Simulation summary

| compound | space group | case | method | remark | calculated band gap [eV] | lab value |
|---|---|---|---|---|---|---|
| CaAg2SiO4 | P213 | - | hybrid DFT (HSE06) | - | 1.86 | - |
| tetradymite-type Bi2Te2Se | R-3m | - | hybrid DFT (HSE06) | - | 0.56 | band gap = 0.3 eV (n-type) |
| Ca1 Cd3 Cl1 H1 Hg3 O7 | Cm | - | G0W0 with spin-orbit coupling | - | 2.15 | - |
| Pb7BiTe8 | Fm-3m | no spin | r2SCAN+rVV10 | - | 0.00 | - |
| Ga2 S2 Si1 | P-3m1 | - | r2SCAN+D4 | - | 1.03 | - |
| AgScS2 | P3m1 | - | DFT (r2SCAN) | - | 1.84 | - |
| Au1 Ga1 O2 | R-3m | start: HSE06 | GW (G0W0 from HSE06) | - | 1.45 | - |
| Cr2 N11 W8 | Cmmm | - | DFT (r2SCAN) | - | 0.00 | - |
| Be2 Cu1 Ga1 Hg1 Te5 | C222_1 | - | hybrid DFT (HSE06) | - | 1.49 | - |
| CuInTe2 | Pmc21 | - | hybrid DFT (HSE06) | - | 0.91 | CuInTe2 (chalcopyrite, I-42d): band gap = 0.95 eV (298 K) |
| Cu2 Mo2 O8 Zn1 | P2_1/c | - | hybrid DFT (HSE06) | - | 2.58 | - |
| Cs4 Ga24 Rb1 Th10 | Pmma | - | r2SCAN+rVV10 | - | 0.00 | - |
| Nb3Rh11Cu4 | Cmmm | - | DFT (r2SCAN) | - | 0.00 | - |
| Hf1 O6 Pb2 | P2/c | - | hybrid DFT (HSE06) | - | 1.73 | - |
| Li5 S4 Sc1 | Pmmn | start: r²SCAN | GW (G0W0 from r2SCAN) | - | 5.41 | - |
| Ag1 Cs5 I4 | P4/m | - | hybrid DFT (HSE06) | - | 1.94 | - |
| As1 S2 Sb1 Se1 | P2_1/c | - | r2SCAN+D4 | - | 1.73 | - |
| Hg3Cd8MoTe8Se4 | Cm | - | hybrid DFT (HSE06) | - | 0.34 | - |
| Ca7 Sb16 Si1 Zn16 | C2/m | - | HSEsol | - | 0.59 | - |
| potassium dithorium phosphate | R-3c | - | hybrid DFT (HSE06) | - | 6.73 | - |
| Ag1 In5 Se4 Te4 | P-42m | - | hybrid DFT (HSE06) | - | 0.72 | - |
| Hf8 In4 N5 | P-3m1 | - | DFT (r2SCAN) | - | 0.00 | - |
| S2 Tb1 Tl1 | R-3m | - | hybrid DFT (HSE06) | 4f levels left out | 2.12 | - |
| Cu3 Hf1 O12 Ta3 | R3c | - | DFT (r2SCAN) | - | 0.00 | - |
| O48 Ti21 W2 | P222 | - | r2SCAN+U | - | 2.67 | - |
| O56 P7 Pb21 Rh1 V6 | R3 | - | hybrid DFT (HSE06) | - | 2.69 | - |
| Li2Ca2MgSn2Te6 | R3m | - | DFT (r2SCAN) | - | 1.11 | - |
| Be8 Mg8 P32 Pb1 Sn15 | P-4 | - | r2SCANh | - | 1.93 | - |
| ThP2O7 | Pca21 | - | DFT (r2SCAN) | - | 5.95 | - |
| Al1 N2 Sc1 | R-3m | - | hybrid DFT (HSE06) | - | 1.92 | - |
| Re1 S8 Ta1 W2 | Cm | - | hybrid DFT (HSE06) | - | 1.29 | - |
| Ba3Sn2Te6 | R-3c | - | hybrid DFT (HSE06) | - | 1.48 | - |